Computed values

## Sr$_3$IrN$_3$ [P6$_3$/m, no. 176], neutral Ir$_{i}$ center, vs. pure elements, 28 atoms/cell
r²SCAN results
formation enthalpy: 2.02 eV

## Y$_{10}$Ga$_3$Sb$_3$ [P$\bar{6}$2m, no. 189], neutral H$_{i}$ center, vs. pure elements, 32 atoms/cell
r²SCAN results
formation enthalpy: -0.87 eV